DFT results

When a manganese interstitial defect (Mn_i) in CuAu-I AlAs2Ga (an ordered alloy) is calculated with r2SCAN, the d_min(Mn–As), q = +2 is 2.50 Å, the d_min(Mn–As), q = +1 is 2.43 Å and the d_min(Mn–As), q = 0 is 2.36 Å.